We ran DFT-r2SCAN on Rh8SnSb2 (space group Immm) and found that its bandwidth of hyperbolic dispersion is 0.00 eV and its mean imaginary part of the interband dielectric function from 800 to 2500 nm is 58.
We ran r2SCAN+U shifted to the HSE06 gap on Ti2VO6 (space group Pnnm) and found that its direct absorption onset at α = 1 μm⁻¹ is 3.05 eV, its calculated optical absorption onset relative to Eg is 0.27 eV, its direct absorption onset at α = 10 μm⁻¹ is 3.87 eV, its direct-transition absorption coefficient α(589 nm) is 0.00 per μm and its theoretical maximum power conversion efficiency of a 0.5 μm thick solar cell from direct absorption is 2.7 %.
When BaMgCoF6 (space group C2/c) is calculated with r2SCAN+U, the Mg quadrupolar coupling constant CQ (absolute value) is 0.449 MHz, the highest ν_NQR(Mg) is 0.122 MHz, the Co-site Vzz is 9.26 ×10²¹ V/m², the cobalt electric field gradient (EFG) asymmetry parameter is 0.01, the Co quadrupolar coupling constant CQ (absolute value) is 94.1 MHz and the highest ν_NQR(Co) is 20.2 MHz.
We ran DFT-r2SCAN on Ta3Cu (space group Cmmm) and found that its R(450 nm) is 48 %, its R(550 nm) is 54 %, its R(633 nm) is 66 % and its R(650 nm) is 68 %.
We ran DFT-r2SCAN on V3Rh2 (space group I4/mmm) and found that its Rh-site Vzz is -0.97 ×10²¹ V/m² and its rhodium electric field gradient (EFG) asymmetry parameter is 0.00.
When Sc2MnRu3 (space group P6_3/mmc) is calculated with DFT-r2SCAN, the electronic density of states at the Fermi level N(EF) is 0.94 per eV per atom.
We ran r2SCAN+rVV10 on C6H10EuN3O11P2 (space group C2/c) and found that its net magnetic moment μ is 0.00 μB/atom.
When Sr2Ir12Si7 (space group P-6) is calculated with DFT-r2SCAN, the color coordinate L* is 77, the redness (a*) is 0.00, the b* is 2 and the CIELAB chroma is 2.